First-principles data

Formula & Space group & Case & Theory & WF [eV] & experiment \\
\hline
cubic Co6Zr2B & Fm-3m & (111)-oriented surface & r²SCAN & 4.56 & - \\
FeCoSi2 & P21 & (20-1) surface & r²SCAN & 4.90 & - \\
Sr6Sn2N & Fm-3m & (111) surface & r²SCAN & 3.00 & - \\
tetragonal TiZr3N4 & I4/mmm & (100)-oriented surface & r²SCAN & 2.25 & - \\
cubic Ga2Pd & Fm-3m & (111)-oriented surface & r²SCAN & 4.31 & - \\
tetragonal Ti4ScC4O & P42/m & (001)-oriented surface & r²SCAN & 3.69 & - \\
L12 Al3Zr & - & (111)-oriented surface & r²SCAN & 4.39 & Al3Zr (phase not stated): work function = 3.31 eV (1400 K, approximate) \\
trigonal CuTe2 & P-3m1 & (11-20)-oriented surface & r2SCAN+rVV10 & 4.82 & - \\
Ti2C & Fd-3m & (100) surface & r²SCAN & 3.80 & - \\
hexagonal Pb3Tm5Ge & P63/mcm & (21-32)-oriented surface & GGA-PBEsol & 3.57 & - \\
ScGe3 & Pm-3m & (100) surface & r²SCAN & 4.69 & - \\
tetragonal SrLiO & P4/nmm & (210)-oriented surface & r²SCAN & 2.25 & - \\
tetragonal Ni2CoFe & P4/mmm & (101)-oriented surface & r²SCAN & 4.56 & - \\
orthorhombic GaYH2 & Cmcm & (130)-oriented surface & r2SCAN+rVV10 & 3.99 & - \\
tetragonal WTa & P4/nmm & (101)-oriented surface & r²SCAN & 4.37 & - \\
tetragonal MgBiY4Se4 & I4/m & (001)-oriented surface & r2SCAN+rVV10 & 2.71 & - \\
RbBa3O2 & P21/m & (100) surface & r²SCAN & 2.11 & - \\
tetragonal NiTcSc2 & P4/mmm & (110)-oriented surface & r²SCAN & 3.88 & - \\
rhombohedral AlCoSi6 & R-3 & (10-11)-oriented surface, without spin polarization & r²SCAN & 4.46 & - \\
tetragonal Nb5Si3 & I4/mcm & (111)-oriented surface & r²SCAN & 4.10 & - \\
cubic TaHfBa2O6 & Fm-3m & (100)-oriented surface, alt. termination & r²SCAN & 1.96 & - \\
tetragonal Co4Ca & I4/mmm & (103)-oriented surface & r²SCAN & 3.89 & - \\
orthorhombic Pb2La5Ge2 & Cmce & (001)-oriented surface & r²SCAN & 2.59 & - \\
rhombohedral SnAlCo4Mn2 & R-3m & (0001)-oriented surface & r²SCAN & 4.68 & - \\
V2H & P42/mnm & (111) surface & r²SCAN & 4.48 & - \\
LiNiRhSb & P4/nmm & (112) surface, no spin & GGA-PBEsol & 4.16 & - \\
orthorhombic RuWB4 & Pmma & (011)-oriented surface & r²SCAN & 4.55 & - \\
rhombohedral Sn3Co4Sb6S3 & R-3 & (10-11)-oriented surface, without spin polarization & r²SCAN & 4.69 & - \\
LiRhPdSb & P4/nmm & (112) surface & r²SCAN & 4.16 & - \\
tetragonal ZnNi2Mn3 & P4/mmm & (103)-oriented surface & r²SCAN & 4.45 & - \\
tetragonal Cd2RuSb & P42/mnm & (111)-oriented surface & r²SCAN & 4.43 & - \\
orthorhombic ZrTe3 & Cmcm & (021)-oriented surface & r2SCAN+D4 & 5.25 & - \\